Compound	Symmetry	System	Method	Remark	Result
a-SiO2 (4.1 OH/nm²)	-	reaction MoF6 → MoF5* + F* at a full inhibitor layer of (dimethylamino)trimethylsilane (bound by SiMe3(NMe2) + H* → SiC3H9* + C2H7N; 2.8 per nm²), 1.45 nm² cell	rev-vdW-DF2//r2SCAN+rVV10	not checked against measurements; one patch of a glass that a learned potential made; the slab has a lower form	ΔEr for forming the adsorbed products from the non-interacting reactants 0.53 eV
IrCl(CO)2* → IrCl(CO)* + CO* over the Si-terminated (011) facet of IrSi (b < a < c)	-	-	optB88-vdW//rev-vdW-DF2	this method puts whole depositions too far uphill	ΔE_rxn (species adsorbed separately) 0.07 eV
ferroelectric t-BaTiO3(001) (P4mm) between (001)-oriented iron plates with no voltage across them	-	17 cation planes thick, ending in BaO, bcc Fe strained to fit the film, abrupt single-domain model, at the interface that the polarization points away from	r2SCAN+rVV10	not checked against measurements	area-normalised count of contacts from film oxygen to electrode iron 6.4 per nm²; minimum O(film)–Fe(electrode) interatomic distance d_min 1.93 Å; average contact length d_avg from oxygen in the film to iron in the electrode 1.93 Å; area-normalised count of contacts from film barium to electrode iron 31.8 per nm²; minimum Ba(film)–Fe(electrode) interatomic distance d_min 2.76 Å; average contact length d_avg from barium in the film to iron in the electrode 3.42 Å
perovskite-type KNbO3	-	(001) film at 0% biaxial strain, space group R3m, pseudocubic axes a ≤ b	GGA-PBEsol	not checked against measurements	cell parameter a 4.005 Å; unit-cell dimension b 4.005 Å; c-axis length 4.005 Å; Vf.u. 64.23 Å^3; average cation–anion–cation bond angle between linked octahedra 171.8 degrees; largest cell-angle deviation Δθ_max from 90° 0.1 degrees
nitrided SiO2/4H-SiC (polar faces)	-	mean line of the regular Si atoms inside the amorphous SiO2 in a stack	PBEsol ΔSCF on HSE06 geometries	one small model of the interface; includes this model's interface dipole	binding energy of the silicon 2p core level from the top of the 4H-SiC valence band, calibrated using one experimental line 102.29 eV
LaPd2Sb2	P4/nmm	r2SCAN structure	r2SCAN + spin-orbit coupling	-	ρ₀λ product along a (constant mean free path approximation) 18.5 ×10⁻¹⁶ Ω m²; product of bulk resistivity and electron mean free path for current along c, with constant mean free path 35.4 ×10⁻¹⁶ Ω m²; resistivity-mean free path product ρλ in the constant-λ approximation (from the orientationally averaged conductivity) 22.0 ×10⁻¹⁶ Ω m²
clean p(2×2)-reconstructed Si0.5Ge0.5(100) surface with asymmetric dimers	-	reaction AsH3 → AsH2* + H*, 1.22 nm² cell	optB88-vdW//r2SCAN+rVV10	not checked against measurements; one random arrangement of the alloy	ΔEr for forming the adsorbed products from the non-interacting reactants -1.53 eV
C2H4/RuAl(100) (Al-terminated, Al precoverage 9.3 nm⁻²)	-	1.07 nm² cell	rev-vdW-DF2	-	nearest-neighbour C_ads–Al_surf distance 2.00 Å; max. C-H bond length (adsorbate) 1.11 Å; C–C bond length in the adsorbate 1.53 Å
(2×2)-O_hcp/Ru(0001) at θ_O = 0.25	-	surface Ru atom (bonded to 9 Ru, and to F of the adsorbate; 1.2 Å below the adsorbate-free surface's top heavy atom) beside intact adsorbed BF3, coverage 0.99 per nm²	RPBE ΔSCF on r2SCAN+rVV10 geometries	its lab check passed, but had no case like this	Fermi-referenced Ru 3d5/2 XPS binding energy calibrated to a single measured peak 279.68 eV; Ru 3d5/2 core-level shift with respect to the substrate line -0.32 eV
wurtzite-type Zn0.67Mg0.33O containing Ce at 2.08% of cation sites and charge-balancing cation vacancies at 2.08% of cation sites	-	stress-free, one quasi-random Zn30Mg16CeO48 cell	r2SCAN+rVV10	-	O effective coordination number 3.9; average first-shell bond length of O 1.970 Å
amorphous InGaZnO4 cooled from the melt at 3 K/ps	-	O atom (neighbours Ga at 1.83 Å (which has 3 O), Zn at 1.92 Å (4 O), In at 2.08 Å (5 O); 2.78 Å from the defect) at an O vacancy (charge +1; the missing O was bonded to 2 Ga and 1 Zn; nearest metals Ga at 1.6 Å, Zn at 1.7 Å, Ga at 2.1 Å, Zn at 3.6 Å and Zn at 3.6 Å)	r²SCAN	not checked against measurements; a learned potential made the glass; this form is never the stable one in HSE06	isotropic component of the ¹⁷O hyperfine tensor -32.5 MHz; ¹⁷O HFC tensor principal value of least magnitude -23.1 MHz; intermediate-magnitude ¹⁷O A-tensor principal component -23.5 MHz; ¹⁷O hyperfine coupling Azz (largest-magnitude principal value) -51.0 MHz
adsorbate-free Mo(110)	-	C atom (in C4H10Al; bonded to 3 H and C; 3.3 Å above the adsorbate-free surface's top heavy atom) of reacted AlEt3 (split into C4H10Al (on Mo) and C2H5 (on Mo)), coverage 0.89 per nm²	PBEsol ΔSCF on r2SCAN+rVV10 geometries	its lab check passed, but had no case like this; other products may be lower	Fermi-referenced C 1s XPS binding energy calibrated to a single measured peak 284.55 eV
EtSH adsorbed on bare α-Al2O3(0001)	-	coverage 0.73 per nm², intact	RPA+rSE@PBEsol//r2SCAN+rVV10	-	adsorbate binding energy Eb (more negative = stronger binding) -1.36 eV
H-covered GaN(0001) surface with (2×2) periodicity and N adatoms	-	neutral In atom on Ga's site, 1.05 nm² cell	rev-vdW-DF2//r2SCAN+rVV10	r2SCAN+rVV10 missed its lab check	segregation energy from the fifth atomic layer to the top atomic layer (a covered site) (negative if favourable) -0.23 eV; segregation energy from the fifth atomic layer to the top atomic layer (a site that bears an adatom) (negative if favourable) -0.62 eV; relative energy of the impurity in the third vs. the fifth atomic layer (negative if the third is more stable) -0.65 eV
formation of [NbO(O2)(OH)(H2O)3] and H2O from [NbO(OH)3(H2O)2] and H2O2 in aqueous solution	-	ligand, in any protonation state: peroxide	ωB97M-V/SMD//B3LYP-D4 with 12 explicit outer waters plus a DLPNO-CCSD(T) correction found without them	not checked against measurements, and ωB97M-V/SMD's mean absolute error on binding constants is 1.8 log units	logarithm of the equilibrium constant (log_10 K) at 25 °C 9.9
Al substituting for W at the coincidence interface of tetragonal WSi2(110) with Ti-terminated TiN(111)	-	one solute atom per 0.71 nm², matched at 4:9 surface cells, rotated by 0.2°, TiN strained by 1.2% and 0.4%	RPBE	not checked against measurements; an idealized interface, with no sites tried inside the TiN	solute binding energy at the most stable site relative to a substitutional site in bulk WSi2, negative if bound -2.22 eV
a-In–Ga–Zn–O with cation ratio In:Ga:Zn = 5:1:3	-	In atom (bonded to 5 O; 2.90 Å from the defect) at interstitial H (charge +1; as a hydroxyl; nearest metals Zn at 2.2 Å, Ga at 2.4 Å, In at 2.5 Å, In at 2.8 Å and In at 2.9 Å)	HSE06 on r2SCAN geometries	such values missed their lab check, which had only other elements; a learned potential made the glass	QCC C_Q for In-115 216 MHz
wurtzite ZnO	P63mc	vacancy of Zn, charge 0, spin 1, about Cs symmetry, nucleus: O with 4 Zn at 1.95 to 1.99 Å, 3.02 Å from the atom with the most spin, mean of 2 alike	PBEsol on HSE06 geometries	-	isotropic hyperfine interaction with the oxygen-17 nucleus -0.63 MHz; anisotropic ¹⁷O hyperfine coupling constant b (A∥ = a + 2b) -3.37 MHz; e²qQ/h for ¹⁷O -0.51 MHz; local spin population from Voronoi analysis 0.043 electrons
the aqueous cleavage of the Si-O bond of Si(CH3)3-OSi(OH)3 (a cluster model of a silylated oxide or low-k film) by water	-	3 further explicit waters, in pure water, direct path with no adduct	B3LYP-D4/C-PCM	this method missed its lab check	rise in G at 25 °C evaluated between the same two points as the ωB97M-V barrier 146.6 kJ mol⁻¹
Te-doped t-HfO2 (P42/nmc, 6.25% Te on cation sites)	-	stress-free, one quasi-random Hf30Te2O64 cell	r2SCAN+rVV10	the tetragonal cell is distorted, and is tetragonal only on average	mass per unit volume 10.247 g/cc; effective IR-active phonon frequency 227 cm-1
isolated neutral Co–Ag diatomic system	-	lowest electronic state found, spin-unrestricted	scalar-relativistic r2SCAN	-	excess of α over β electrons at an interatomic distance of 0.3 Å 0.00; excess of α over β electrons at an interatomic distance of 0.35 Å 0.00; excess of α over β electrons at an interatomic distance of 0.4 Å 0.00; excess of α over β electrons at an interatomic distance of 0.45 Å 0.00; excess of α over β electrons at an interatomic distance of 0.6 Å 0.00; excess of α over β electrons at an interatomic distance of 0.7 Å 0.00
gaseous SiMe3(NC4H8)	-	name: trimethyl(pyrrolidino)silane	ωB97M-V without VV10//ωB97X-D3(BJ)	-	μ_tot 0.35 D
ferroelectric t-PbTiO3(001) (P4mm) between (001)-oriented vanadium plates with no voltage across them	-	17 cation planes thick, ending in PbO, bcc V strained to fit the film, abrupt single-domain model	r2SCAN+rVV10	this method missed its lab check; the electrode is strained by up to 7.9%; carriers spilled into the film in r2SCAN+rVV10, so barriers and fields reflect a pinned band edge, not the interface; includes any change in the interface's bonding	Φn(P away from electrode) − Φn(P toward electrode) -0.10 eV; n-type Schottky barrier shift for P away from the electrode relative to P toward it, rescaled to a thick ferroelectric layer -0.09 eV; λ_eff -0.004 Å
H2S adsorbed on β-Si3N4(0001) with 6.0 NH2 and 6.0 NH per nm²	-	coverage 0.67 per nm², intact	r2SCAN+rVV10	-	deformation energy of the substrate 0.04 eV; E_def(adsorbate) 0.01 eV; interaction energy between the distorted adsorbate and distorted surface -0.37 eV; nonlocal vdW term of the adsorption energy -0.12 eV; change in zero-point energy upon adsorption 0.05 eV; highest-frequency harmonic mode of the adsorbate 2583 cm-1
dissociative electron attachment to gas-phase MoF5(OH) yielding MoF4(OH)⁻ + F	-	-	ωB97M-V//ωB97X-D3(BJ)	not checked against measurements	0 K thermochemical limit for the reaction 0.33 eV
Co(cyclo[C(CHCH3)CHCHCHCH]) adsorbed on Si-terminated CoSi2(111)	-	-	optB88-vdW//rev-vdW-DF2	the same calculation in rev-vdW-DF2 missed its lab check	reaction energy of formation from solid cobalt, gaseous CH4 and gaseous H2 5.55 eV
a-In–Ga–Zn–O with cation ratio In:Ga:Zn = 1:3:2	-	In atom (with a share of the trapped electrons; neighbours O at 2.06, 2.17, 2.24 and 2.43 Å; nearest metal Ga at 2.57 Å; 4.96 Å from the defect) at an O vacancy holding one H (charge -1; as H on metal; the missing O was bonded to 2 Ga and 1 Zn; nearest metals Zn at 1.9 Å, Ga at 2.0 Å, Ga at 2.7 Å, Ga at 3.2 Å and In at 3.4 Å)	r²SCAN	a learned potential made the glass; metals trap two of the electrons, and in HSE06 such forms are almost never as stable as charge +1	change in s-orbital occupation in the atomic sphere relative to the same atom in the defect-free structure 0.15
the Ru vacancy on Al/Ru-terminated Os2Al3-type Ru2Al3(112)	-	ideal cut, lowest-energy termination	r2SCAN + transition-state theory with r2SCAN vibrations	this method missed its lab check on pure metals' adatoms; uses lower magnetic states in which it wasn't relaxed; this ideal face wouldn't be stable in equilibrium	log10 of the defect diffusivity along [-110] in cm²/s at 300 °C -21.3
tetragonal BaTiO3	No. 99	Nb_Ti, with the pure elements as reservoirs	HSE	the perfect host is probably unstable at 0 K; a hybrid suits this metal reservoir poorly; not checked against measurements	energy of defect formation with the Fermi level at the gap centre -0.13 eV; thermodynamically stable charge state at EF = E_VBM + Eg/2 1 e; defect formation energy of the +1 charge state for EF at the valence band edge -1.81 eV
surface reaction CH2CNHC_ads → CH2CNC_ads + H_ads on CoSi(100), Co/Si termination	-	-	r2SCAN+rVV10//rev-vdW-DF2	not checked against measurements; the slab's lower magnetic state isn't used	ΔE_rxn (species adsorbed separately) -0.21 eV
isolated neutral K–Cr diatomic system	-	lowest electronic state found, head-on collision, by centre-of-mass energy	scalar-relativistic MP2	not checked against measurements; less sure, as one determinant describes the pair poorly	r_min at 1 eV 2.231 Å; r_min at 3 eV 1.901 Å
In-Ga-O in the amorphous phase (In:Ga at. ratio 1:5)	-	O atom (neighbours Ga at 1.84 Å (which has 4 O), Ga at 1.90 Å (5 O), Ga at 1.98 Å (6 O)), defect-free, quenched sample 1	HSE06 ΔSCF on r2SCAN geometries	not checked against measurements; a learned potential made the glass	ΔEB(O 1s) with respect to the pristine-film O average -0.23 eV